First-principles data

r2SCAN on r2SCAN+rVV10 geometries run on clean Co(0001), surface Co atom (bonded to 9 Co, and to O of the adsorbate; 0.1 Å above the adsorbate-free surface's top heavy atom; one of 4 alike) beside reacted H2O2 (split into 2 × OH (on Co)), θ = 1.19 nm⁻² (remark: other products may be lower) finished: net Bader charge of the cobalt atom in the ground state = 0.20 e, Q_Bader of Co (final state, incl. core-hole charge) = 0.06 e, ground-state local spin moment of Co = 1.92 μB, Co local magnetic moment (spin part, with core hole) = 0.60 μB, spread of the Co 2p3/2 initial-state shifts across like atoms (highest minus lowest) = 0.05 eV